{"formula": "NaLi2Sb", "sg": "Fm-3m, no. 225", "case": "(111)-oriented surface", "xc": "r2SCAN+rVV10", "remark": "may be polar", "surface energy [J m⁻²]": 0.76}
{"formula": "Hg2Ta2O7", "sg": "P3121, no. 152", "xc": "HSE06", "theoretical bandgap [eV]": 2.34, "lab value": "Hg2Ta2O7 (Fd-3m): band gap 1.8 eV"}
{"formula": "MnCo4Pt3", "sg": "R-3m, no. 166", "case": "(0001)-oriented surface, slab: large", "xc": "RPBE", "adsorption energy of atomic oxygen at the GGA-RPBE level [eV]": 1.54}
{"formula": "2H-NbSe2", "sg": "P63/mmc, no. 194", "case": "(0001)-oriented surface", "xc": "r2SCAN+rVV10", "surface energy [J m⁻²]": 0.18}
{"formula": "UV2O8", "sg": "Pnma", "xc": "r2SCAN", "surface oxygen vacancy formation energy [eV]": 3.42}
{"formula": "KSr2Ni5Ge5", "sg": "P4/nmm, no. 129", "case": "spin-paired calculation", "xc": "r2SCAN+rVV10", "V/N [Å³/atom]": 20.0}
{"formula": "Sr2ScTaSi2O10", "sg": "P-1, no. 2", "xc": "HSE06", "V/N [Å³/atom]": 13.0}
{"formula": "HgCd(SH)SCl", "sg": "P21/m, no. 11", "xc": "HSE06+D3", "total magnetic moment per atom [μ_B/atom]": 0.00}
{"formula": "BaLu2Te4", "sg": "Pnma, no. 62", "xc": "r2SCAN", "crystallographic density Dx [g cm⁻³]": 6.85, "formation energy with respect to competing phases [meV/atom]": -34, "E_coh per atom [eV per atom]": 4.58}
{"formula": "MnTa3O6", "sg": "P6322, no. 182", "xc": "r2SCAN", "E_f [eV per atom]": -2.50}
{"formula": "Zn2TeSe", "sg": "I-42d", "xc": "r2SCAN+rVV10", "crystallographic density Dx [g cm⁻³]": 5.57, "formation energy with respect to competing phases [meV/atom]": 14, "E_coh per atom [eV per atom]": 2.81}
{"formula": "CuAuAl2O4", "sg": "R-3m, no. 166", "xc": "HSE06", "total magnetic moment per atom [μ_B/atom]": 0.00}
{"formula": "Lu4InTe3", "sg": "P2/c, no. 13", "xc": "PBEsol", "V/N [Å³/atom]": 26.9}
{"formula": "2H-MoSe2", "sg": "P63/mmc, no. 194", "xc": "r2SCAN", "crystallographic density Dx [g cm⁻³]": 6.47, "formation energy with respect to competing phases [meV/atom]": -239, "E_coh per atom [eV per atom]": 4.31, "lab value": "density 6.9 g/cm³ (2H), cohesive energy 4.55 eV per atom (heats of formation)"}
{"formula": "Mg3Te2Se", "sg": "Cmc21, no. 36", "xc": "HSE06", "theoretical minimum direct energy gap [eV]": 3.37, "theoretical SOC-corrected band gap [eV]": 3.14}
{"formula": "Li3AlO3", "sg": "C2221, no. 20", "xc": "r2SCAN", "bulk elastic modulus [GPa]": 102}